{"compound": "MoAs2S", "space_group": "P-1", "system": "(102) surface", "method": "DFT (r2SCAN)", "work function Φ [eV]": 4.75}
{"compound": "Fe4Ni5Al10", "space_group": "I4/m", "system": "(101) surface, no spin", "method": "DFT (PBEsol)", "work function Φ [eV]": 4.51}